Simulation summary

We ran r2SCAN meta-GGA on Zr<sub>5</sub>Ir<sub>3</sub> (P6<sub>3</sub>/mcm) and found that its density of states within about 0.4 eV of the Fermi level is 0.816 states/eV per atom.
We ran r2SCAN meta-GGA on MgInVCl<sub>6</sub>(11-20) surface (P312) (d<sub>slab</sub> = 9.5 Å) and found that its mean distance to the nearest neighbour is 2.402 Å, its distance between the film's outermost nuclei is 9.450 Å and its shortest distance between two atoms is 2.227 Å.
We ran B1WC on Hf<sub>3</sub>TiS<sub>2</sub>Se<sub>6</sub> (C2/m) and found that its calculated widest gap near the Fermi level is 0.858 eV and its calculated gap between filled and empty levels is 0.858 eV.
When W substituting for Se (site 1 of 3) in HfSe3 (P21/m) (1 in 24) is calculated with r2SCAN+D3(BJ), the calculated gap between filled and empty levels is 0.000 eV.